First-principles data

According to PBE, the (10-10) surface of Sn2PbS3 (P-3m1) (7.2 Å film) has a surface energy σ of 0.2 J/m².
According to r²SCAN, a (001) slab of Ta2NbSi6 (tantalum niobium silicide) (C222) (slab thickness = 13.2 Å) (remark: doubtful: it includes the strain energy of another functional's geometry) has a surface energy σ of 2.6 J/m².
According to PET-OMat-S (machine-learned potential), intermetallic Ru2NiCu (R-3m) has a modulus of rigidity (Hill average) of 103.6 GPa, an aggregate Young's modulus Y (VRH) of 268.3 GPa, an elastic constant C11 of 392.2 GPa, an elastic constant C12 of 156.0 GPa, an elastic constant C13 of 126.4 GPa and an elastic constant C33 of 368.0 GPa.
According to PBEsol, a (11-20) slab of SrGe2 (strontium germanide) (P-3m1) (slab thickness = 10.3 Å) has a surface energy σ of 0.7 J/m².